formula & system & functional & remark & result \\
\hline
dissociative ionization of gas-phase TaFCl$_4$ by electron impact to give TaCl$_4$⁺ + F + 2e⁻ & - & ωB97M-V//ωB97X-D3(BJ) & not checked against measurements & thermochemical onset at 0 K 12.53 eV \\
wurtzite Al0.75Sc0.25N with Hf on 6.25% of the cation sites and compensating vacancies on 2.08% of the cation sites & (0001) film at -1% biaxial strain, one quasi-random Al32Sc12Hf3N48 cell & r²SCAN+rVV10 & - & ρ 3.986 g/cm^3; effective frequency of polar phonons polarised perpendicular to c 620 1/cm; effective polar phonon frequency (∥ c) 460 1/cm \\
wurtzite GaN with La on 16.7% of the cation sites & (0001) film at -3% biaxial strain, one quasi-random Ga40La8N48 cell & HSE06 on r²SCAN+rVV10 geometries & this method missed its lab check & calculated bandgap energy (counting any defect levels) 2.52 eV \\
α-quartz silica & C$_{\mathrm{O}}$–C$_{\mathrm{Si}}$, charge -1, spin 1/2, about C1 symmetry, nucleus: O with 1 C at 1.41 Å and 1 Si at 1.62 Å, 2.45 Å from the atom with the most spin & HSE06 hybrid DFT & this charge is never the stable one & oxygen-17 hyperfine interaction tensor eigenvalue closest to zero -19.6 MHz; intermediate-magnitude principal value of the ¹⁷O hyperfine tensor -19.8 MHz; largest-magnitude principal value of the ¹⁷O hyperfine tensor -31.6 MHz; core-polarization contribution to the ¹⁷O isotropic hyperfine coupling constant 2.56 MHz \\